According to DFT (r2SCAN), a (103) slab of barium bismuth tantalate (BaBi2Ta2O9) (I4/mmm) has a surface energy σ of 0.99 J/m².

At the DFT (r2SCAN) level, a (11-1) slab of Ga8CdMg15P8N32 (P1) shows a surface energy σ of 1.55 J/m².

At the r2SCAN+U+rVV10 level, a (311) slab of nickel germanate (Ni2GeO4) (Fd-3m) shows a surface energy σ of 2.09 J/m².

At the DFT (r2SCAN) level, the (110) surface of Sr3CaO4 (Pm-3m) shows a surface energy σ of 0.94 J/m².

According to DFT (r2SCAN), the (116) surface of Pd3Ag (I4/mmm) has a surface energy σ of 1.50 J/m².

At the r2SCAN+rVV10 level, the (11-20) surface of wurtzite InP (P63mc) shows a surface energy σ of 0.77 J/m². In experiments on InP (F-43m), the surface energy is 0.86 J/m² ((110) face, fracture surface energy).

According to DFT (r2SCAN), a (21-31) slab of OsV3Ta2 (R-3m) has a surface energy σ of 3.45 J/m².

According to DFT (r2SCAN), a (110) slab of Zn7CdSe8 (F-43m) has a surface energy σ of 0.40 J/m².

At the DFT (r2SCAN) level, a (0001) slab of Sb3AsTe6 (R3m) shows a surface energy σ of 0.05 J/m².

According to r2SCAN+rVV10, a (010) slab of Ta2HgO6 (Pbcn) has a surface energy σ of 0.96 J/m².

According to DFT (r2SCAN), the (100) surface of K3SbS4 (I-43m) has a surface energy σ of 0.27 J/m².

At the DFT (r2SCAN) level, the (101) surface of Ba2Pd (Pnma) shows a surface energy σ of 0.32 J/m².

According to DFT (PBEsol), a (10-1) slab of Hf6C5N (C2/m) has a surface energy σ of 1.86 J/m².

According to DFT (r2SCAN), a (010) slab of La4ON3 (Cmmm) has a surface energy σ of 0.70 J/m².

At the DFT (PBEsol) level, a (11-20) slab of Cu4Hf3Si2 (P-62m) shows a surface energy σ of 2.33 J/m².

At the r2SCAN+rVV10 level, the (100) surface of Hg8Cd3TiTe12 (P1) shows a surface energy σ of 0.32 J/m².